Computed values

Formula & System & Method & Remark & Mean absolute ⁷¹Ga quadrupolar coupling constant C_Q over all sites [MHz] & Mean gallium-71 quadrupolar coupling magnitude C_Q for the 37 atoms with 4 oxygen nearest neighbours [MHz] & Mean gallium-71 quadrupolar coupling magnitude C_Q for the 22 atoms with 5 oxygen nearest neighbours [MHz] \\
\hline
Ga-Zn-O in the amorphous phase (Ga:Zn at. ratio 5:1) & 60 Ga atoms, quenched structure 5, no defects & DFT-r2SCAN & such values missed their lab check; a learned potential made the glass & 16.8 & 16.8 & 16.6 \\